Simulation summary

formula  space group  system  functional  remark  result  experiment
AgIn₅S₄Se₄  #111  -  HSE06  -  calculated Eg^dir 1.395 eV  -
Li6AsO5I  F-43m  -  LDA  -  calculated Eg^dir 3.601 eV  -
TiGeO4  Cmmm  +1.5% uniaxial strain along [001], other dimensions held  r2SCAN  -  calculated Eg^dir 1.623 eV  -
Be2Si2N3Sb  C2  -  PBEsol  -  calculated Eg^dir 1.650 eV  -
roquesite (CuInS₂)  -  at 1.5 GPa  PBEsol  doubtful: the gap is so narrow that the bands may be crossed or inverted  calculated Eg^dir 0.076 eV  CuInS2 (chalcopyrite, I-42d) at ambient pressure: band gap 1.5 eV (298 K)
Sr4In6O12Te  I-43m  -  HSE06  -  calculated Eg^dir 2.142 eV  -
HP-Bi₂O₃  -  -0.8% biaxial strain in the (10-10) plane  HSE06  -  calculated Eg^dir 2.708 eV; strain energy 0.597 meV/atom; avg. in-plane stress (+ = tension) -0.692 GPa  unstrained Bi2O3 (β, tetragonal, P-421c): band gap 2.58 eV
Al₅N₂P₃  #160  -  HISS  -  calculated Eg^dir 1.169 eV  -